1. Li6CoBr8 [Fm-3m]: HSE06 hybrid DFT calculated minimum direct band gap 3.83 eV
2. C$_{38}$H$_{30}$S$_{2}$ [P$\bar{1}$, #2]: r2SCAN+rVV10 electron m* at 14° relative to [11$\bar{1}$] 5.9 m₀, electron effective mass at 21° from the normal to the bc plane 18 m₀
3. BiTe$_{4}$Y$_{5}$ [Immm, #71]: r2SCAN+rVV10 ⟨ε$_{2}$^inter⟩ (800–2500 nm) 3.5
4. Mg$_{2}$PdSr [Cmcm, #63]: r2SCAN meta-GGA interband imaginary permittivity ε″ at 3 eV 6.6, interband imaginary permittivity ε″ at 5 eV 2.2
5. IrNiO$_{4}$ [Cmmm, #65]: r2SCAN+U volume 10.3 Å³/atom
6. Cl$_{6}$InPbRb [P$\bar{3}$1c, #163]: r2SCAN+rVV10 shortest In–Cl bond length 2.53 Å, shortest Pb–Cl bond length 2.89 Å, shortest Rb–Cl bond length 3.23 Å
7. NaMg3Al6Si6O18(BO3)3(OH)4 [R3m]: r2SCAN meta-GGA shortest H–O bond length 0.95 Å, shortest B–O bond length 1.35 Å, shortest Si–O bond length 1.60 Å, shortest Al–O bond length 1.85 Å, shortest Mg–O bond length 2.03 Å, shortest Na–O bond length 2.33 Å
8. Ba3Pd2Al9 [Immm]: r2SCAN meta-GGA V$_{zz}$ at the Pd nucleus 3.92 ×10²¹ V/m², electric field gradient asymmetry η at the palladium nucleus 0.10, magnitude of e²qQ/h at the Pd site 62.6 MHz, Pd NQR frequency ν$_{NQR}$ (highest line) 18.7 MHz
9. AlMnNa$_{2}$S$_{4}$ [I$\bar{4}$, #82]: r2SCAN meta-GGA magnetization M 0.00 μ_B/atom
10. AuGe$_{2}$SiSr$_{2}$ [Fmmm, #69]: r2SCAN meta-GGA Sr-4d N(E$_{F}$) per eV per Sr atom 0.16, Au-5d N(E$_{F}$) per eV per Au atom 0.026, Ge-4s N(E$_{F}$) per eV per Ge atom 0.001, Ge-4p N(E$_{F}$) per eV per Ge atom 0.13, Si-3p N(E$_{F}$) per eV per Si atom 0.11
11. Ba$_{4}$OP$_{3}$Rb [I4/mcm, #140]: r2SCAN+rVV10 Rb 4p orbital occupancy per atom 6.0, centroid of the occupied Rb 4p PDOS (E$_{VBM}$ = 0) -12.21 eV, Ba 5p orbital occupancy per atom 5.9, centroid of the occupied Ba 5p PDOS (E$_{VBM}$ = 0) -13.23 eV, P 3p orbital occupancy per atom 4.5, centroid of the occupied P 3p PDOS (E$_{VBM}$ = 0) -1.56 eV
12. C7H4N3OTl [P-1]: r2SCAN+rVV10 density of states effective mass of holes 7.3 m₀, effective density of states for holes at T = 300 K 4.9e+20 per cm³, energy separation between the two highest valence bands 0.23 eV